DFT results

We ran r2SCAN-D4//ωB97X-D3(BJ) on the gas-phase dissociative ionization e⁻ + SnCl3(OSiMe3) → SnCl2(OSiMe3) + Cl⁺ + 2 e⁻ (remark: not checked against measurements) and found that its thermochemical threshold energy at 0 K is 16.56 eV.